Calculated properties

ZrCuPb₂ (P4/nmm, tetragonal) by DFT (PBE) -> DOS near EF (about ±0.2 eV) 0.499 states/eV per atom
WMoIrPt (Pmm2, orthorhombic), -1% uniaxial strain along [001] by DFT (PBE) -> DOS near EF (about ±0.2 eV) 0.523 states/eV per atom, mean carrier speed at the Fermi energy 5.169 10⁵ m/s, total energy per atom referenced to zero strain 2.200 meV atom⁻¹, tension-positive uniaxial stress -4.854 GPa
VMoGeSi₃ (Amm2, orthorhombic) by WC -> DOS near EF (about ±0.2 eV) 0.369 states/eV per atom
AuCuSn2 (Pnnm), -1% uniaxial strain along [001] by DFT (PBE) -> DOS near EF (about ±0.2 eV) 0.339 states/eV per atom, total energy per atom referenced to zero strain 0.407 meV atom⁻¹, tension-positive uniaxial stress -0.482 GPa
ordered Zr₀.₂₅Ti₀.₇₅Si (Pmmm, orthorhombic), +2% uniaxial strain along [100], other dimensions held by DFT (PBEsol) -> DOS near EF (about ±0.2 eV) 0.580 states/eV per atom, total energy per atom referenced to zero strain 3.457 meV atom⁻¹, tension-positive uniaxial stress 3.921 GPa
Zn4Te3Se (Pm-3m) by DFT (PBE) -> DOS near EF (about ±0.2 eV) 0.492 states/eV per atom
PtReSe₂Te₂ (Pm, monoclinic) by r2SCAN+rVV10 -> DOS near EF (about ±0.2 eV) 0.442 states/eV per atom
HfZrN2 (P4/mmm) by PBEsol+SOC -> DOS near EF (about ±0.2 eV) 0.310 states/eV per atom, mean carrier speed at the Fermi energy 9.960 10⁵ m/s
B2 TiRu (Pm3̄m, cubic), +1.6% biaxial strain in the (110) plane, other dimensions held by DFT (PBE) -> DOS near EF (about ±0.2 eV) 0.278 states/eV per atom, mean carrier speed at the Fermi energy 6.063 10⁵ m/s, total energy per atom referenced to zero strain 10.88 meV atom⁻¹, mean in-plane normal stress in the tension-positive convention 7.243 GPa
InB₂N₂Sb (P3m1, trigonal), at 6 GPa by DFT-LDA -> DOS near EF (about ±0.2 eV) 0.126 states/eV per atom
L10 PdZn (P4/mmm) by r2SCAN meta-GGA -> DOS near EF (about ±0.2 eV) 0.210 states/eV per atom, mean carrier speed at the Fermi energy 11.14 10⁵ m/s
FeCo₂ (P6̄m2, hexagonal), +2.4% biaxial strain in the (0001) plane by DFT (PBEsol) -> DOS near EF (about ±0.2 eV) 1.446 states/eV per atom, near-EF spin polarization -29.87 %, maximum site-projected spin moment 2.242 Bohr magnetons, total energy per atom referenced to zero strain 12.93 meV atom⁻¹, mean in-plane normal stress in the tension-positive convention 7.552 GPa
CrReO₆ (P4mm, tetragonal) by PBE+U -> DOS near EF (about ±0.2 eV) 0.308 states/eV per atom
RuNi₃Ge₂Si₂ (Pm, monoclinic), -3% biaxial strain in the (001) plane by LDA (VWN) -> DOS near EF (about ±0.2 eV) 0.241 states/eV per atom
Li₄Au₂GaPb (R3m, rhombohedral), -3% biaxial strain in the (10-10) plane by PW91 -> DOS near EF (about ±0.2 eV) 0.286 states/eV per atom
VO₂ (P3̄m1, trigonal) by DFT-LDA -> DOS near EF (about ±0.2 eV) 0.604 states/eV per atom, mean carrier speed at the Fermi energy 1.357 10⁵ m/s, near-EF spin polarization 92.81 %, maximum site-projected spin moment 0.927 Bohr magnetons